BeInAsTe (space group R3m), (11-26) surface by r2SCAN+rVV10 (remark: perhaps lowered by a distortion) => surface energy per unit area 0.7 J m⁻²
Ag2CuAsSe2S2 (space group Pmn21), (120) facet by r2SCAN+rVV10 => surface energy per unit area 0.3 J m⁻²
2H-zinc sulphide, (11-20) facet by r2SCAN+rVV10 => surface energy per unit area 0.6 J m⁻²
Lu3As2Se (space group Immm), (105) surface by r2SCAN meta-GGA => surface energy per unit area 0.9 J m⁻²
MgFe2PdO6 (space group R3), (0001) facet by r2SCAN+U => surface energy per unit area 1.3 J m⁻²
lithium beryllium silicate (Li2BeSiO4) (space group I-4), (112) facet by r2SCAN meta-GGA => surface energy per unit area 1.3 J m⁻²
Cs2MgTiMo4O16 (space group P-1), (2-10) surface by r2SCAN meta-GGA => surface energy per unit area 0.5 J m⁻²
Zn5(NO3)2(OH)8·2H2O (space group C2/m), (311) facet by r2SCAN+rVV10 => surface energy per unit area 0.5 J m⁻²
Mg10N (space group C2/m), (001) facet by r2SCAN meta-GGA => surface energy per unit area 0.7 J m⁻²
Rb6MgTl6Sn6 (space group R-3), (11-20) facet by r2SCAN meta-GGA => surface energy per unit area 0.2 J m⁻²
CsRbCdSnTe4 (space group I222), (301) facet by r2SCAN+rVV10 => surface energy per unit area 0.4 J m⁻²
Co4Cr2O9 (space group P-3c1), (10-14) facet by r2SCAN meta-GGA => surface energy per unit area 1.8 J m⁻²
BaBi3O4SeI (space group C2/m), (100) facet, different surface termination by r2SCAN meta-GGA (remark: perhaps lowered by a distortion) => surface energy per unit area 0.2 J m⁻²
AlHf2TaO8 (space group I-42m), (001) surface by DFT (PBEsol) => surface energy per unit area 1.2 J m⁻²
Pt4SeS3 (space group P-42m), (112) surface by r2SCAN meta-GGA (remark: may be polar) => surface energy per unit area 1.0 J m⁻²
Sc4HO3 (space group Pm-3m), (210) facet by r2SCAN meta-GGA => surface energy per unit area 1.3 J m⁻²
Bi9Sb4As3 (space group R-3m), (01-15) facet by r2SCAN+rVV10 (remark: perhaps lowered by a distortion) => surface energy per unit area 0.4 J m⁻²
MgTe (space group Fm-3m), (100) surface by r2SCAN meta-GGA => surface energy per unit area 0.3 J m⁻²
Rb2SnCl2F2 (space group Pnma), (011) facet by r2SCAN+rVV10 => surface energy per unit area 0.2 J m⁻²
AuAlO2 (space group R-3m), (01-12) surface by r2SCAN meta-GGA => surface energy per unit area 1.0 J m⁻²
Fe3Cu (space group Fm-3m), (110) surface by r2SCAN meta-GGA => surface energy per unit area 2.1 J m⁻²
BaSr7Ga4Nb4O24 (space group P3m1), (11-20) facet by r2SCAN meta-GGA => surface energy per unit area 1.2 J m⁻²
LaPt4Ag (space group F-43m), (100) facet by r2SCAN meta-GGA => surface energy per unit area 1.5 J m⁻²
spinel MgGa2O4 (space group Fd-3m), (310) surface by r2SCAN meta-GGA => surface energy per unit area 1.6 J m⁻²